Crystal, Case, Theory, Remark, Harmonic wavenumber [cm-1]
OH-terminated α-cristobalite SiO2(101) with 4.9 single Si-OH groups per nm², "band of the Mo-S stretch of SH bonded to Mo (mixed with the Mo-Cl stretch of Cl bonded to Mo; one mode per cell) at the reacting site after the step O-MoCl4* + H2S → O-MoCl3(SH)* + HCl (earlier: MoCl5 binds at O-H and loses Cl as HCl), cell covering 1.6 square nanometres", PBEsol, such values missed their lab check in r2SCAN+rVV10; the product may have lower forms, 427